{"formula": "Ti3SSe3Te2", "sg": "No. 156", "xc": "BEEF-vdW", "E_form [eV/atom]": -1.00}
{"formula": "Sn5MgS4Te2", "sg": "No. 156", "xc": "DFT-LDA", "remark": "doubtful: it includes the strain energy of another functional's geometry", "E_form [eV/atom]": -0.37}
{"formula": "Ti4AuAg", "sg": "Cmmm", "xc": "OFR2", "E_form [eV/atom]": -0.22}
{"formula": "SrCaLaTaO6", "sg": "No. 8", "xc": "r2SCAN meta-GGA", "E_form [eV/atom]": -3.35}